Ba2CdRuO6 (C2/m, monoclinic) by r2SCAN -> density 6.77 g/cm3, decomposition energy (negative if stable) 6 meV/atom, energy of cohesion 4.84 eV atom⁻¹, DOS at the Fermi level 0.75 per eV per atom
Mn4As3 (C2/m, monoclinic) by r2SCAN (remark: the magnetic order is undecided) -> net magnetic moment μ 0.6 Bohr magnetons per atom
GaV2O5 (P-1, triclinic) by r2SCAN+U -> maximum local magnetic moment 1.51 μB, net magnetization 0.00 T, energy by which FM order is favored over the best competing order -6.1 meV per magnetic atom
PrMgGa (P-62m, hexagonal) by r2SCAN (remark: 4f moments left out) -> net magnetic moment μ 0.0 Bohr magnetons per atom